Calculated properties

[RPBE//rev-vdW-DF2] the reaction AlCl* → Al* + Cl* on Mo(321) (remark: this method puts whole depositions too far uphill): ΔEr (each adsorbed species calculated separately) = -0.51 eV
[ωB97M-V//r2SCAN+rVV10] amorphous SiO2 with 4.1 OH per nm², reaction O-H* + SiMe2(nBu)(NMe2) → O-SiMe2(nBu)* + HNMe2 (SiMe2(nBu)(NMe2) = butyl(dimethylamino)dimethylsilane), 1.45 nm² cell (remark: not checked against measurements; one patch of a glass that a learned potential made; the slab has a lower form): overall reaction energy, separated reactants to separated products = -1.23 eV